Computed values

Within DFT-HSE06, tetragonal Sr$_2$Ba$_2$Se$_3$Te (I4/mmm, #139) (pressurized to 8 GPa) is found to have a computed smallest valence-to-conduction band gap at the same k-point of 2.182 eV.
Within DFT-PBEsol, rhombohedral Sn$_3$Lu$_4$GeO$_{14}$ (R$\bar{3}$m, #166) is found to have a computed smallest valence-to-conduction band gap at the same k-point of 2.753 eV.
Within HSE12, monoclinic Ag$_2$BaGeS$_3$Se (P2$_1$, #4) ((100) plane strained biaxially by -1%) is found to have a computed smallest valence-to-conduction band gap at the same k-point of 1.923 eV.
Within DD-RSH-CAM, monoclinic C$_2$H$_8$FN$_4$O$_4$P (Cc, #9) (-0.5% [001] uniaxial strain) is found to have a computed smallest valence-to-conduction band gap at the same k-point of 9.663 eV.
Within r²SCAN+D3(BJ)-ATM, monoclinic C$_8$H$_8$N$_4$O$_2$ (P2$_1$/c, #14) is found to have a computed smallest valence-to-conduction band gap at the same k-point of 4.682 eV.
Within DFT-HSE06, orthorhombic CdPb$_4$Se$_5$ (Immm, #71) is found to have a computed smallest valence-to-conduction band gap at the same k-point of 1.119 eV.
trigonal W$_2$HfO$_8$ (P$\bar{3}$m1, #164) was studied in HSE06+D3(BJ), where its computed smallest valence-to-conduction band gap at the same k-point equals 5.162 eV.
Experimentally, unstrained As2S3 (phase not stated) has a smallest direct gap of 2.8 eV (single crystal, absorption). orpiment (As$_2$S$_3$) ((010) plane strained biaxially by -2%) was studied in HSE06+D3(BJ), where its computed smallest valence-to-conduction band gap at the same k-point equals 2.911 eV.
triclinic C$_3$H$_{20}$Cl$_2$N$_2$O$_5$Pt (P$\bar{1}$, #2) (pressurized to 2 GPa) was studied in GW (G₀W₀@r²SCAN), where its computed smallest valence-to-conduction band gap at the same k-point equals 4.688 eV.
Within TPSSh, cubic BiInCs$_2$I$_6$ (Fm$\bar{3}$m, #225) ((111) plane strained biaxially by -3%) is found to have a computed smallest valence-to-conduction band gap at the same k-point of 1.069 eV.
cubic BiNa$_2$Cs (Fm$\bar{3}$m, #225) (at the lattice parameters of CsNa$_2$Sb) was studied in GW (G₀W₀@HSE06), where its computed smallest valence-to-conduction band gap at the same k-point equals 1.270 eV.
Within HSEsol, tetragonal CaSrTe$_4$ (P4/nbm, #125) is found to have a computed smallest valence-to-conduction band gap at the same k-point of 1.628 eV.